Computed values

[SevenNet-0 (machine-learned potential)] TiNb₂WCo₂ in I4mm, No. 107, +3% (001) biaxial strain, out-of-plane dimension fixed: strain-induced change in total energy = 31.35 meV per atom, direction-averaged in-plane stress σip (positive for tension) = 10.46 GPa
[HSE06] θ-Al₂Cu, biaxially strained by -2.4% in the (100) plane (remark: doubtful): strain-induced change in total energy = 13.12 meV per atom
[PET-OMat-S (machine-learned potential)] Y₂CoNi₃Si₄ in P-4m2, No. 115, biaxially strained by +0.5% in the (100) plane: strain-induced change in total energy = 0.533 meV per atom, direction-averaged in-plane stress σip (positive for tension) = 1.153 GPa
[SevenNet-0 (machine-learned potential)] Zn₅Ir₆Al in Immm, No. 71, uniaxial [100] strain of +2%, laterally clamped: strain-induced change in total energy = 5.030 meV per atom, applied uniaxial stress (σ > 0 for tension) = 5.626 GPa
[MACE-MPA-0+D3(BJ) (machine-learned potential)] CsMg3ZnPAs2 in Pmm2, -1.5% biaxial strain in the (010) plane: strain-induced change in total energy = 2.128 meV per atom, direction-averaged in-plane stress σip (positive for tension) = -0.980 GPa
[PBEsol] TiSn₃S₆Se₂ in C2, No. 5, +1.6% (100) biaxial strain, out-of-plane dimension fixed: strain-induced change in total energy = 2.748 meV per atom, direction-averaged in-plane stress σip (positive for tension) = 1.260 GPa
[PET-OMat-S (machine-learned potential)] Co₃PtNi₂ in I4₁/amd, No. 141, biaxially strained by +2.4% in the (001) plane: strain-induced change in total energy = 8.493 meV per atom, direction-averaged in-plane stress σip (positive for tension) = 4.812 GPa
[MACE-MPA-0 (machine-learned potential)] Mn₂FeCo₄Ni₅ in Pmm2, No. 25, biaxially strained by +1.5% in the (001) plane: strain-induced change in total energy = 3.336 meV per atom, direction-averaged in-plane stress σip (positive for tension) = 3.008 GPa
[MACE-MPA-0 (machine-learned potential)] MnAu₂Sn in Fm-3m, No. 225, -0.75% [111] uniaxial strain: strain-induced change in total energy = 0.175 meV per atom, applied uniaxial stress (σ > 0 for tension) = -0.408 GPa
[PET-OMat-S (machine-learned potential)] CaRuPb2O6 in R-3, +4.5% uniaxial strain along [1-100]: strain-induced change in total energy = 2.211 meV per atom, applied uniaxial stress (σ > 0 for tension) = 2.475 GPa
[rev-vdW-DF2] GeC in P6₃/mmc, No. 194, -1.2% [0001] uniaxial strain: strain-induced change in total energy = 0.420 meV per atom, applied uniaxial stress (σ > 0 for tension) = -0.396 GPa
[HSE06] CdO in Fm-3m, No. 225, +2% (001) biaxial strain, out-of-plane dimension fixed: strain-induced change in total energy = 9.643 meV per atom, direction-averaged in-plane stress σip (positive for tension) = 5.584 GPa
[PET-OMAD-S (machine-learned potential)] HfZr₇ in Immm, No. 71, biaxially strained by +1.2% in the (100) plane: strain-induced change in total energy = 3.376 meV per atom, direction-averaged in-plane stress σip (positive for tension) = 1.992 GPa
[MACE-MPA-0 (machine-learned potential)] WMoP₂Sb₂ in Cm, No. 8, biaxially strained by +2.4% in the (001) plane: strain-induced change in total energy = 12.96 meV per atom, direction-averaged in-plane stress σip (positive for tension) = 4.765 GPa
[mBEEF] Y₂AgCd in P4/mmm, No. 123, biaxially strained by +2.4% in the (001) plane (remark: doubtful): strain-induced change in total energy = 9.423 meV per atom
[MACE-MPA-0 (machine-learned potential)] Ta₇Ni in Im-3m, No. 229, +2.25% (110) biaxial strain, out-of-plane dimension fixed: strain-induced change in total energy = 22.16 meV per atom, direction-averaged in-plane stress σip (positive for tension) = 8.497 GPa
[PET-OMat-S (machine-learned potential)] Pt₄CoNi in P4/nmm, No. 129, applied [110]–[001] shear of +1.5%: strain-induced change in total energy = 0.969 meV per atom, σ_shear = 1.461 GPa
[r²SCAN] Nb₂V₃Mo in R-3m, No. 166, biaxially strained by -3% in the (0001) plane: strain-induced change in total energy = 26.41 meV per atom, direction-averaged in-plane stress σip (positive for tension) = -9.156 GPa
[LDA] Mg₃CdF₈ in Cmmm, No. 65, biaxially strained by -1.5% in the (100) plane: strain-induced change in total energy = 4.051 meV per atom, direction-averaged in-plane stress σip (positive for tension) = -3.800 GPa
[MACE-MPA-0 (machine-learned potential)] Ge₇Si in P-4m2, No. 115, biaxially strained by -2.4% in the (001) plane: strain-induced change in total energy = 9.977 meV per atom, direction-averaged in-plane stress σip (positive for tension) = -2.928 GPa
[r²SCAN] Ge₄Si₇C in P3m1, No. 156, +1.5% (0001) biaxial strain, out-of-plane dimension fixed: strain-induced change in total energy = 6.065 meV per atom, direction-averaged in-plane stress σip (positive for tension) = 3.245 GPa
[PET-OMAD-S (machine-learned potential)] Y₂GaAlN₄ in C2/m, No. 12, -1% [010] uniaxial strain: strain-induced change in total energy = 0.512 meV per atom, applied uniaxial stress (σ > 0 for tension) = -1.421 GPa
[vdW-DF3-opt1] In₄Te₂SeS in R3m, No. 160, biaxially strained by +0.75% in the (0001) plane: strain-induced change in total energy = 0.579 meV per atom, direction-averaged in-plane stress σip (positive for tension) = 0.451 GPa
[PBEsol] GeSe₂ in I-42d, No. 122, -1.5% (110) biaxial strain, out-of-plane dimension fixed: strain-induced change in total energy = 2.024 meV per atom, direction-averaged in-plane stress σip (positive for tension) = -0.835 GPa